Simulation summary

When trigonal AgAlSe2 [#156] is calculated with MVS, the average electron effective mass is 0.36 m_0.

We ran MS2 on wurtzite GaAs [P63mc] (+3% biaxial strain in the (11-20) plane, other dimensions held) (remark: doubtful: the gap is so narrow that the bands may be inverted) and found that its reciprocal of the direction-averaged inverse hole effective mass is 0.062 m_0. Experiment gives unstrained GaAs (phase not stated) a hole mass of 0.082 m_e (4 K).